| Compound | Space group | Case | Method | Remark | Result |
|---|---|---|---|---|---|
| AlB2-type yttrium disilicide | - | +1.6% uniaxial strain parallel to [0001] | PBEsol | - | lowest optical phonon at the zone centre (negative if imaginary) 125.5 cm⁻¹ |
| IrPt | No. 141 | - | r2SCAN | - | density 21.86 g/cm³; mean distance to the nearest neighbour 2.748 Å; lattice constant a 3.886 Å; lattice constant c 7.790 Å; mean distance from the Pt site to its 12 nearest neighbours 2.750 Å |
| Cs2CaS2O8 | No. 166 | - | mBJ | doubtful | mean electron effective mass 2.95 m_e |
| Au2ZnSnS3Te | No. 8 | - | PBEsol | without LO-TO splitting | highest zone-center phonon frequency 325 cm-1 |
| Al8P7As | No. 216 | - | PBEsol | doubtful | mean electronic relative permittivity 8.445; mean lattice thermal conductivity at 300 K 47.38 W/(m K); mean lattice thermal conductivity at 300 K with a single isotope of each element 47.38 W/(m K); long-wavelength refractive index (mean over directions) 2.906 |
| La2P | No. 58 | - | r2SCAN | - | bulk modulus 33 GPa |
| CaY2InS | P4/mmm | - | HSE06 | - | lowest optical phonon at the zone centre (negative if imaginary) 45.12 cm⁻¹ |
| K3TaS2Se2 | No. 42 | - | PBEsol | - | static dielectric constant 7.9 |
| SbAlF6 | R-3 | - | HSE06 | - | volume 15.1 Å³/atom |
| Ag3TaSSe3 | No. 160 | biaxially strained by -0.75% in the (0001) plane | rev-vdW-DF2 | - | volume 29.3 Å³/atom |
| CdHg2Zn2Se5 | No. 119 | biaxially strained by +2% in the (001) plane | HSE06 | - | calculated band gap 0.97 eV |
| RbAg2Cl3 | No. 71 | - | r2SCAN | - | mean electron effective mass 0.38 m_e |